DFT results

compound & case & theory & energy of zero-point vibrations [eV] & lowest harmonic wavenumber ν̃_min [cm⁻¹] & harmonic wavenumber of the highest-frequency mode [cm⁻¹] \\
\hline
gaseous AlCl(NCO)⁻ & singlet, anion of: chloro(isocyanato)aluminium & ωB97X-D3(BJ) & 0.381 & 45 & 2316 \\